DFT results

surface-hydroxylated m-HfO$_{2}$(-111) (2.3 OH_t and 2.3 OH_br per nm²), Hf atom (in C8H20HfN2; bonded to 2 N, and to 4 O of the surface) of the adsorbed product of the step O-H* + O-Hf(NEt2)3* → (O)2Hf(NEt2)2* + HNEt2 (earlier: Hf(NEt2)4 binds at O-H and loses NEt2 as HNEt2), surface coverage 0.76 nm⁻² / r²SCAN ΔSCF on r²SCAN+rVV10 geometries (remark: its lab check passed, but had no case like this; its calibration, in a metal, may not carry over; the product may have lower forms; less sure for a transition metal in a compound) / Hf 4f7/2 binding energy (referenced to the vacuum level of the adsorbate-free surface, calibrated to one measured line): 20.34 eV